We ran r²SCAN on AlN in P63mc (wurtzite structure, under a constant hydrostatic pressure of 8 GPa, in tension along [2-1-10], other stresses relaxed, stress and strain counted from the hydrostatic state) and found that its distance between the Al-N neighbours that the load stretches most (at 12.5% tensile strain) is 1.929 Å, its distance between the Al-N neighbours that the load stretches most (at 13.8% tensile strain) is 1.932 Å, its distance between the Al-N neighbours that the load stretches most (at 14.4% tensile strain) is 1.933 Å and its distance between the Al-N neighbours that the load stretches most (at 14.7% tensile strain) is 1.932 Å.